DFT results

Calculations on Mg3Zn4Se3Te4 (No. 160) with DFT (PBEsol) yield an enthalpy of formation of -0.64 eV/atom.